Task: estimate the HSE06 result for CsCuO2 (space group Cmcm, no. 63).
Answer: calculated minimum direct band gap 3.28 eV